| Formula | Space group | Case | Functional | Calculated band gap [eV] |
|---|---|---|---|---|
| monoclinic Au$_{2}$Ga$_{5}$(001) surface | C2/c | 7.4-Å-thick slab | PBEsol | 0.00 |
| trigonal PS$_{2}$Y$_{3}$(11$\bar{2}$0) surface | P$\bar{3}$m1 | 3.9-Å-thick slab | r²SCAN | 0.00 |
| Ba3PbO4 | Amm2 | - | r²SCAN+D3(BJ) | 2.21 |
| monoclinic O$_{2}$S$_{2}$Sb$_{4}$SeTe | Cm | - | HSE06+D3(BJ) | 1.21 |